Calculated properties

formula; symmetry; method; remark; result
C6H4HgN4S2; C2/c; HSE06; -; "calculated minimum direct band gap 3.49 eV; calculated band gap in the presence of spin-orbit coupling 3.46 eV; calculated minimum direct band gap with spin-orbit coupling 3.46 eV"
Na6BiF12; P-1; HSE06; -; "calculated minimum direct band gap 2.82 eV; calculated band gap in the presence of spin-orbit coupling 2.80 eV"
barium cerium thorium phosphide Ba2CeThP4; P2/m; HSE06; -; "calculated minimum direct band gap 0.89 eV; calculated band gap in the presence of spin-orbit coupling 0.81 eV; calculated minimum direct band gap with spin-orbit coupling 0.83 eV"
strontium tin arsenide Sr5Sn2As6; Pbam; HSE06; -; "calculated minimum direct band gap 0.72 eV; calculated band gap in the presence of spin-orbit coupling 0.66 eV; calculated minimum direct band gap with spin-orbit coupling 0.66 eV"
Ca2MnGeO6; P21/c; r2SCAN+U; -; calculated minimum direct band gap 1.66 eV
Ta3SeBr7; P3m1; HSE06; -; "calculated minimum direct band gap 1.52 eV; calculated band gap in the presence of spin-orbit coupling 1.53 eV; calculated minimum direct band gap with spin-orbit coupling 1.53 eV"
rubidium uranium neptunium telluride Rb3U2NpTe6; C2/m; HSE06; -; calculated minimum direct band gap 1.30 eV
ordered Hg0.75Cd0.25S; Pmn21; GW (G0W0@HSE06); -; "calculated minimum direct band gap 1.14 eV; quasiparticle renormalization factor Z at the VBM 0.76; quasiparticle renormalization factor Z at the CBM 0.80; calculated band gap in the presence of spin-orbit coupling 1.10 eV; calculated minimum direct band gap with spin-orbit coupling 1.10 eV"
LaNI; C2/m; HSE06; -; "calculated minimum direct band gap 1.41 eV; calculated band gap in the presence of spin-orbit coupling 1.28 eV; calculated minimum direct band gap with spin-orbit coupling 1.41 eV"
C4H22Cl3NdO10; P-1; HSE06; 4f levels left out; calculated minimum direct band gap 6.83 eV
lithium strontium protactinium selenide Li3Sr2PaSe6; C2/m; r2SCAN+rVV10; -; "calculated minimum direct band gap 1.83 eV; calculated band gap in the presence of spin-orbit coupling 1.73 eV"
Cs2Li3GaO4; Ibam; HSE06; -; "calculated minimum direct band gap 5.54 eV; calculated band gap in the presence of spin-orbit coupling 5.51 eV"